[r2SCAN] monoclinic ZrTi2Fe4As4 (Pm, no. 6): computed VBM–CBM gap = 0.00 eV
[r2SCAN] orthorhombic ZrCoAl3 (Pnma, no. 62): avg. Bader charge (Zr) = 1.25 e, avg. Bader charge (Co) = -4.28 e, avg. Bader charge (Al) = 1.01 e